At the r²SCAN + SOC + Boltzmann transport with a constant mean free path level, bismuth tantalum sulfide (Bi2Ta3S6) (No. 193) (at the r2SCAN equilibrium geometry) (remark: the same calculation in r2SCAN missed its lab check) shows a Hall carrier concentration n_H at 295 K (from the magnitude of the mean R_H) of 0.468 ×10²² cm⁻³ and a μ_Hall/ℓ (T = 295 K, MFP ℓ in nm) of 3.18 cm²/(V s).

According to hybrid DFT (HSE06), the F–N complex (F_i–N_O) in α-quartz SiO2 (No. 154) (most stable geometry for each charge state) (remark: not checked against measurements) has a (0/+1) CTL above the VBM of 1.67 eV, a pressure derivative of the (+1/0) level position above the valence-band maximum of 21 meV/GPa and a d[E_C − ε(+1/0)]/dP of 84 meV/GPa.

According to ωB97M-V with measured sublimation enthalpies, the overall ALD reaction RhF6(g) + 3 Al(CH3)3(g) → Rh(s) + 3 Al(CH3)F2(g) + 6 CH3(g) (remark: this method missed its lab check) has an enthalpy of reaction at 298 K of -8.33 eV.

At the PBE0-D3(BJ) level, gaseous WOCl4(NHMe2) shows a r(W-O) between the central atom and the ligand of 1.672 Å, a closest W-Cl separation between the central atom and its ligands of 2.296 Å, a maximum centre–ligand W–Cl bond distance of 2.315 Å, a r(W-N) between the central atom and the ligand of 2.492 Å, an IAO charge on the central W of 1.54 e and a QTAIM charge on the central W of 2.72 e.